compound & space group & case & method & remark & highest optical phonon frequency at Γ [1/cm] \\
\hline
SrFe$_2$TiO$_6$ (strontium iron titanium oxide) & No. 123 & - & CHGNet 0.3.0 (machine-learned potential) & without LO-TO splitting & 723 \\
ZrSnS$_4$ (zirconium tin sulfide) & No. 10 & +2% strain along [001], no Poisson relaxation & PET-OMAD-S+D3(BJ) (machine-learned potential) & without LO-TO splitting & 332 \\
ZrHfO$_4$ (zirconium hafnium oxide) & No. 59 & - & LDA & without LO-TO splitting & 675 \\
As$_2$Ba$_2$CSc$_2$ & No. 187 & - & SevenNet-l3i5 (machine-learned potential) & without LO-TO splitting & 460 \\
Al$_3$As$_2$P & No. 119 & under uniaxial strain of -2.25% in the [100] direction & r2SCAN & without LO-TO splitting & 443 \\
Ag$_2$I$_6$LiSb & No. 83 & - & PBE & without LO-TO splitting & 270 \\
MgLaInO$_4$ (magnesium lanthanum indium oxide) & No. 107 & - & SevenNet-0 (machine-learned potential) & without LO-TO splitting & 732 \\
Mo-Pt-Ti-Cu compound Mo$_9$PtTiCu & No. 99 & - & MACE-MPA-0 (machine-learned potential) & without LO-TO splitting & 201 \\
Ge$_2$O$_8$SiW & No. 156 & - & MACE-MPA-0+D3(BJ) (machine-learned potential) & without LO-TO splitting & 1087 \\
Cs2SnCdCl6 & P4/mmm & - & LDA & without LO-TO splitting & 264 \\
Ru-Ir compound RuIr & No. 123 & biaxial ε$_∥$ = +0.75%, (001) plane & PBEsol & without LO-TO splitting & 176 \\
HfCoIr$_2$Si$_4$ (hafnium cobalt iridium silicide) & No. 6 & - & PET-OMat-S (machine-learned potential) & without LO-TO splitting & 435 \\
hexagonal B$_2$Ta & - & - & PBEsol & without LO-TO splitting & 819 \\
CdHg$_3$Se$_4$ (cadmium mercury selenide) & No. 215 & biaxial ε$_∥$ = -0.5%, (001) plane & LDA & without LO-TO splitting & 188 \\
YAg$_3$C (yttrium silver carbide) & No. 221 & - & MACE-MPA-0 (machine-learned potential) & without LO-TO splitting & 304 \\
Pd-Ni compound PdNi$_3$ & No. 225 & - & MEAM (force field) & without LO-TO splitting & 276 \\
MgCaAl$_4$O$_8$ (magnesium calcium aluminum oxide) & No. 216 & - & MACE-MPA-0 (machine-learned potential) & without LO-TO splitting & 795 \\
In2AlAsSb2 & Imm2 & -4.5% biaxial strain in the (001) plane, other dimensions held & PBE & without LO-TO splitting & 338 \\
Cs2AuInBr6 & I4/mmm & - & MACE-MPA-0 (machine-learned potential) & without LO-TO splitting & 208 \\
Mo-Rh compound MoRh & No. 166 & biaxial ε$_∥$ = +1%, (0001) plane & PBE & without LO-TO splitting & 177 \\
Mg-Pb compound MgPb & No. 51 & biaxial ε$_∥$ = +3%, (001) plane & EAM (force field) & doubtful: it relaxed to a cell whose proportions differ from the given one's by over 8%; without LO-TO splitting & 186 \\
WSSe & - & sheet & CHGNet 0.3.0 (machine-learned potential) & without LO-TO splitting & 392 \\
YAlO$_3$ (yttrium aluminum oxide) & No. 156 & - & SevenNet-l3i5 (machine-learned potential) & without LO-TO splitting & 744 \\
Cd2SSe & P3m1 & +2.25% biaxial strain in the (0001) plane, other dimensions held & Stillinger-Weber (force field) & without LO-TO splitting & 350 \\